- Mo3S4Te2 in Cm: PBE+D3(BJ) (remark: doubtful) CBM effective mass 0.58 m_0
- V$_{2}$ZrSi$_{6}$ in C222: MACE-MPA-0 (machine-learned potential) E$_{form}$ -0.43 eV/atom
- MoSeTe in Pmn2$_{1}$, nanosheet, 2 monolayers: DFT (LDA) computed band gap 0.00 eV
- Mo$_{2}$Ta$_{3}$Zr$_{3}$Si$_{4}$ in Amm2: DFT (PBEsol) lattice parameter along the a axis 5.108 Å, unit cell dimension b 8.665 Å, cell length c 8.865 Å